Calculated properties

With LDA, we obtain for ZrPdHg2 (P4/mmm) (remark: doubtful: the cell and its end members may not have kept one structure) a ΔH_mix relative to ZrHg (P4/mmm) and PdHg (P4/mmm) of 71.97 meV atom⁻¹.